Computed values

Task: estimate the DFT (r2SCAN) result for CsSrSbBr6 (P312).
Answer: lattice parameter a 7.649 Å and c 7.903 Å

Task: estimate the DFT (r2SCAN) result for RbLiCl2 (rubidium lithium chloride) (Cmcm).
Answer: lattice parameter a 4.126 Å, b-axis lattice constant 14.45 Å and c 7.188 Å